{"compound": "hafnium zirconium niobium nitride (Hf2ZrNbN3)", "space_group": "R3m, #160", "method": "r2SCAN", "a-axis length [Å]": 3.192, "lattice parameter c [Å]": 31.28, "crystal density [g/cm^3]": 10.53, "⟨d_NN⟩ [Å]": 2.228, "minimum distance between any two atoms [Å]": 2.191}
{"compound": "cadmium mercury telluride (CdHg2Te3)", "space_group": "Pmm2, #25", "system": "neutral Hg interstitial (Hg_i), 24-atom host supercell", "method": "r2SCAN", "maximum atomic displacement in the host lattice [Å]": 0.149}